DFT results

Formula, Symmetry, Case, Method, Remark, Result
splitting of Ti(NH2)(HF)F* into Ti(NH2)F* + HF* on the mixed nitrogen/titanium-terminated TiN(100) surface, -, -, rev-vdW-DF2, this method missed its lab check; freeing the products takes more than this barrier; a reactant or product has no intact minimum, transition-state energy relative to the adsorbed reactant 0.18 eV
acetone adsorbed on bare Rh(111), -, "coverage 1.01 per nm², intact", rev-vdW-DF2, -, shortest C-Rh bond length between adsorbate and surface 2.11 Å
HfSiO4, I41/amd, "interstitial H next to interstitial H, in its lowest form at each charge", HSE, the pair may not be bound; not checked against measurements, "trap level E_t − E_v (+2/0) 3.85 eV; pressure dependence of the (+2/0) level above E_V, d(E_T − E_V)/dP -3 meV/GPa; rate of change with pressure of E_C − E_T for the (+2/0) level 27 meV/GPa"
one Sc atom on free-standing pristine monolayer h-BN, -, -, HSE06+rVV10 on r2SCAN+rVV10 geometries, not checked against measurements; assumes that the spin changes freely, activation energy for penetration of the sheet from the site where it lands 5.43 eV
nonstoichiometric wurtzite-type Zn0.67Mg0.33O in which 4.17% of the oxygen positions are left empty and uncompensated, -, "stress-free, one quasi-random Zn32Mg16O46 cell", HSE, not checked against measurements, squared thickness-mode coupling factor k_t² 9.8 %
zinc oxide (ZnO), -, "Zn-site Na (Na(Zn)), in its lowest form at each charge", HSE, not checked against measurements, "triply degenerate eigenvalue of the elastic dipole tensor (q = -1, E_F = E_v, > 0 for dilatation of the crystal) 4.4 eV"
gallium phosphide (GaP), -, "gallium vacancies, charge -3", HSE, "from a small supercell, whose images affect the defect strongly; a lower structure may have been missed; this charge state may not be the stable one", vacancy–P distance (4 nearest P atoms) 2.16 Å
wurtzite CoO(0001) with 5.7 bridging OH per nm² (a model of cobalt's native oxide), -, "reaction OH* + BuSH → SBu* + H2O (BuSH = butanethiol), 1.40 nm² cell", HSE06-D3(BJ)//r2SCAN+rVV10, r2SCAN+rVV10 missed its lab check on barriers; includes a rearrangement of the surface, activation barrier from the adsorbed state 0.09 eV